Simulation summary

An O atom (neighbours Zn at 1.88 Å (which has 4 O), Zn at 1.96 Å (4 O), Zn at 2.00 Å (3 O), Zn at 2.02 Å (4 O); 3.57 Å from the defect) at an O vacancy holding one H (charge -1; as H on metal; the missing O was bonded to 1 In, 1 Ga and 2 Zn; nearest metals Zn at 1.7 Å, Zn at 1.8 Å, Ga at 1.8 Å, In at 2.6 Å and Zn at 3.3 Å) in amorphous InGaZnO4 (cooled at 270 K/ps) was studied in HSE06 ΔSCF on r2SCAN geometries (remark: not checked against measurements; a learned potential made the glass; it may ionize in a larger cell; metals trap two of the electrons, and in HSE06 such forms are almost never as stable as charge +1; without the cell's charged background, about 0.2 eV higher per unit of positive charge), where its ΔBE(O 1s) relative to the O mean in the defect-free film equals -0.47 eV.
Within PBE0-D3(BJ), the gas-phase reaction GaMe2Cl + H2O → GaMe2(OH) + HCl (remark: not checked against measurements) is found to have a ΔH_rxn at 298 K of 69.1 kJ mol⁻¹ and a ΔS(298 K, 1 bar) for the reaction of 1 J/(mol K).